DFT results

reaction Ru(C6H6)(chd)* → Ru(cyclo[CCHCHCHCHCH])(chd)* + H* on Ru(0001) precovered with 5.0 O per nm², 1.59 nm² cell, chd: 1,3-cyclohexadiene
functional: RPBE//rev-vdW-DF2
remark: the reactant is unbound in this method, so this means little
barrier height from the adsorbed reactant to the transition state: 0.44 eV

the reaction CCHCHCH(O)CC* → CCHCHCHO* + C2* on Mo(321)
functional: r²SCAN+rVV10//rev-vdW-DF2
remark: the same calculation in rev-vdW-DF2 missed its lab check; the barrier may be too low, as DFT didn't follow the whole path
barrier height from the adsorbed reactant to the transition state: 0.43 eV

reaction cyclo[C(CH3)CH2CH2CHCH]* → MeCpH* + H* on Rh(111), MeCpH: 1-methylcyclopentadiene
functional: optB88-vdW//rev-vdW-DF2
remark: the same calculation in rev-vdW-DF2 missed its lab check; the saddle is mainly another motion than the bond's breaking
barrier height from the adsorbed reactant to the transition state: 0.38 eV